Simulation summary

- decomposition of the BN adsorbate to B and N adatoms on molybdenum (110): harmonic transition-state theory on r2SCAN+rVV10//rev-vdW-DF2 (remark: the same calculation in rev-vdW-DF2 missed its lab check on barriers) log₁₀ of the forward rate constant kf (s⁻¹) at 200 °C -1.2, log₁₀ of the forward rate constant kf (s⁻¹) at 300 °C 1.3, log₁₀ of the forward rate constant kf (s⁻¹) at 400 °C 3.1, log10 of the reverse rate constant in s⁻¹ at 300 °C, per site at unit coverages 4.3
- elementary step NbI3* + * → NbI2* + I* on NbSi2(10-12) with Si termination: harmonic transition-state theory on r2SCAN+rVV10//rev-vdW-DF2 (remark: the same calculation in rev-vdW-DF2 missed its lab check on barriers; the surface itself rearranges) log₁₀ of the forward rate constant kf (s⁻¹) at 200 °C 8.3, log₁₀ of the forward rate constant kf (s⁻¹) at 300 °C 9.1, log₁₀ of the forward rate constant kf (s⁻¹) at 400 °C 9.6, log10 of the reverse rate constant in s⁻¹ at 300 °C, per site at unit coverages 8.1
- CH3CH(CH3)CH(CH3)CH3* → CH3CH(CH3)C(CH3)CH3* + H* on Ru(0001): harmonic transition-state theory on RPBE//rev-vdW-DF2 (remark: the reactant is unbound in this method, so this means little) log₁₀ of the forward rate constant kf (s⁻¹) at 200 °C -0.6, log₁₀ of the forward rate constant kf (s⁻¹) at 300 °C 1.6, log₁₀ of the forward rate constant kf (s⁻¹) at 400 °C 3.2
- the reaction Rh(CH2CHCH)(CO)2* → Rh(CO)2* + CH2CHCH* on Rh(111) precovered with 9.9 O per nm², 1.01 nm² cell: harmonic transition-state theory on r2SCAN+rVV10//rev-vdW-DF2 (remark: the same calculation in rev-vdW-DF2 missed its lab check on clean surfaces' barriers; the layer rearranges into a higher form than its reference, and a lower one may exist; the search may have missed a lower arrangement of the layer; the slab's lower magnetic state isn't used) log₁₀ of the forward rate constant kf (s⁻¹) at 200 °C -2.3, log₁₀ of the forward rate constant kf (s⁻¹) at 300 °C 0.6, log₁₀ of the forward rate constant kf (s⁻¹) at 400 °C 2.7, log10 of the reverse rate constant in s⁻¹ at 300 °C, per site at unit coverages -0.2
- the reaction Ta(CH3O)2N* → Ta(CH3O)2* + N* on N-terminated ε-TaN(10-11): harmonic transition-state theory on RPBE//rev-vdW-DF2 log₁₀ of the forward rate constant kf (s⁻¹) at 200 °C -0.8, log₁₀ of the forward rate constant kf (s⁻¹) at 300 °C 1.7, log₁₀ of the forward rate constant kf (s⁻¹) at 400 °C 3.5, log10 of the reverse rate constant in s⁻¹ at 300 °C, per site at unit coverages 9.0
- the reaction acac* + H2O* → Hacac* + OH* on Ir(211), Hacac: acetylacetone (enol), acac: acetylacetonate: harmonic transition-state theory on r2SCAN+rVV10//rev-vdW-DF2 (remark: the same calculation in rev-vdW-DF2 missed its lab check on barriers) log10 of the forward rate coefficient in s⁻¹ per surface site at 200 °C, for unit coverages of the reactants 9.3, log10 of the forward rate coefficient in s⁻¹ per surface site at 300 °C, for unit coverages of the reactants 9.8, log10 of the forward rate coefficient in s⁻¹ per surface site at 400 °C, for unit coverages of the reactants 10.1, log10 of the reverse rate constant in s⁻¹ at 300 °C, per site at unit coverages 10.1
- CH3NC(CH3)NCH + O → CH3NC(CH3)NC + OH reaction with all species adsorbed on Cu(111): harmonic transition-state theory on RPBE//rev-vdW-DF2 log10 of the forward rate coefficient in s⁻¹ per surface site at 200 °C, for unit coverages of the reactants 7.8, log10 of the forward rate coefficient in s⁻¹ per surface site at 300 °C, for unit coverages of the reactants 8.7, log10 of the forward rate coefficient in s⁻¹ per surface site at 400 °C, for unit coverages of the reactants 9.4, log10 of the reverse rate constant in s⁻¹ at 300 °C, per site at unit coverages 2.7
- reaction P2* → 2 P* on Si-terminated MnP-type RhSi(011) (axes b < a < c): harmonic transition-state theory on r2SCAN+rVV10//rev-vdW-DF2 (remark: the same calculation in rev-vdW-DF2 missed its lab check on barriers) log₁₀ of the forward rate constant kf (s⁻¹) at 200 °C 8.9, log₁₀ of the forward rate constant kf (s⁻¹) at 300 °C 9.7, log₁₀ of the forward rate constant kf (s⁻¹) at 400 °C 10.2, log10 of the reverse rate constant in s⁻¹ at 300 °C, per site at unit coverages 6.1